Within r2SCAN+rVV10, an isolated ZrO2(111) slab of 5 cation planes built from the cubic P-43m phase (in-plane lattice relaxed, with areas as cut, bare, held to its symmetry) (remark: not checked against measurements; keeps its phase only while its symmetry is held) is found to have an eff. coordination no., cation layer 1 from the higher-vacuum-level side of 6.7, an eff. coordination no., cation layer 2 from the higher-vacuum-level side of 7.4, an eff. coordination no., cation layer 3 from the higher-vacuum-level side of 7.4, an eff. coordination no., cation layer 4 from the higher-vacuum-level side of 7.5 and an eff. coordination no., cation layer 5 from the higher-vacuum-level side of 6.7. a slab model of the monoclinic Hf0.5Zr0.5O2 (-111) surface (P21/c, free-standing, 5 cation layers) (alternating Hf/Zr layers, coverage of 1 NH3 per 44 Å² surface cell on each side) was studied in r2SCAN+rVV10 (remark: not checked against measurements), where its cation layer 1 effective coordination number (layers numbered from the surface, mean of top and bottom) equals 6.15, its cation layer 2 effective coordination number (layers numbered from the surface, mean of top and bottom) equals 6.8 and its cation layer 3 effective coordination number (layers numbered from the surface, mean of top and bottom) equals 6.8. Within r2SCAN+rVV10, a freestanding (010)-oriented HfO2 thin film 6 cation layers thick, cut from the ferroelectric orthorhombic Pca2_1 phase (polar direction c, strained +3% along both in-plane directions, no surface passivation) (remark: not checked against measurements; it may have no barrier to the lower form; only metastable) is found to have a cation layer 1 effective coordination number (layers numbered from the surface, mean of top and bottom) of 5.1, a cation layer 2 effective coordination number (layers numbered from the surface, mean of top and bottom) of 6.8 and a cation layer 3 effective coordination number (layers numbered from the surface, mean of top and bottom) of 6.7.